Simulation summary

r²SCAN+rVV10 run on Ta3SBr6Cl (P3m1, #156) finished: mean net atomic charge of Ta from Bader analysis = 1.61 e, mean net atomic charge of S from Bader analysis = -0.91 e, mean net atomic charge of Br from Bader analysis = -0.54 e, mean net atomic charge of Cl from Bader analysis = -0.70 e
r²SCAN run on La4Ge2N (Cmce, #64) finished: mean net atomic charge of La from Bader analysis = 1.45 e, mean net atomic charge of Ge from Bader analysis = -2.00 e, mean net atomic charge of N from Bader analysis = -1.81 e
r²SCAN+rVV10 run on Y3BiSe6 (Cmc21) finished: mean net atomic charge of Y from Bader analysis = 1.97 e, mean net atomic charge of Bi from Bader analysis = 1.10 e, mean net atomic charge of Se from Bader analysis = -1.17 e
r²SCAN run on Mg5RhAu2 (Pbam, #55) finished: mean net atomic charge of Mg from Bader analysis = 1.54 e, mean net atomic charge of Rh from Bader analysis = -2.88 e, mean net atomic charge of Au from Bader analysis = -2.42 e
r²SCAN+rVV10 run on NbMoS4 (Cmm2, #35) finished: mean net atomic charge of Nb from Bader analysis = 1.74 e, mean net atomic charge of Mo from Bader analysis = 1.31 e, mean net atomic charge of S from Bader analysis = -0.76 e
r²SCAN+rVV10 run on BaAg2GeTe4 (I222, #23) finished: mean net atomic charge of Ag from Bader analysis = 0.14 e, mean net atomic charge of Ba from Bader analysis = 1.43 e, mean net atomic charge of Ge from Bader analysis = 0.46 e, mean net atomic charge of Te from Bader analysis = -0.54 e
r²SCAN+rVV10 run on Ba3Sr2CaS6 (C2/m) finished: mean net atomic charge of Ba from Bader analysis = 1.44 e, mean net atomic charge of Sr from Bader analysis = 1.53 e, mean net atomic charge of Ca from Bader analysis = 1.55 e, mean net atomic charge of S from Bader analysis = -1.49 e
r²SCAN run on La3Cu4Zn7 (C2/m, #12) finished: mean net atomic charge of La from Bader analysis = 1.40 e, mean net atomic charge of Cu from Bader analysis = -0.59 e, mean net atomic charge of Zn from Bader analysis = -0.26 e
r²SCAN run on Ag5AuSe4 (C2/m) finished: mean net atomic charge of Ag from Bader analysis = 0.31 e, mean net atomic charge of Au from Bader analysis = 0.14 e, mean net atomic charge of Se from Bader analysis = -0.43 e
r²SCAN run on Ca3Ag4 (R-3, #148) finished: mean net atomic charge of Ca from Bader analysis = 1.37 e, mean net atomic charge of Ag from Bader analysis = -1.03 e
r²SCAN run on ZrNi4Ga (F-43m, #216) finished: mean net atomic charge of Zr from Bader analysis = 1.63 e, mean net atomic charge of Ni from Bader analysis = -0.44 e, mean net atomic charge of Ga from Bader analysis = 0.12 e
r²SCAN run on ScIn2F6 (P-1, #2) finished: mean net atomic charge of Sc from Bader analysis = 2.25 e, mean net atomic charge of In from Bader analysis = 1.21 e, mean net atomic charge of F from Bader analysis = -0.78 e
r²SCAN+rVV10 run on NaPbYO3 (P2_1/m, #11) finished: mean net atomic charge of Na from Bader analysis = 0.87 e, mean net atomic charge of Pb from Bader analysis = 1.20 e, mean net atomic charge of Y from Bader analysis = 2.17 e, mean net atomic charge of O from Bader analysis = -1.41 e
r²SCAN+rVV10 run on Sn5O6 (P2_1/c, #14) finished: mean net atomic charge of Sn from Bader analysis = 1.59 e, mean net atomic charge of O from Bader analysis = -1.32 e
r²SCAN run on PaPtBe (P6_3/mmc, #194) finished: mean net atomic charge of Pa from Bader analysis = 1.67 e, mean net atomic charge of Pt from Bader analysis = -2.90 e, mean net atomic charge of Be from Bader analysis = 1.22 e
r²SCAN run on Sc3HfZr4 (Pmn21) finished: mean net atomic charge of Sc from Bader analysis = 1.09 e, mean net atomic charge of Hf from Bader analysis = -1.33 e, mean net atomic charge of Zr from Bader analysis = -0.49 e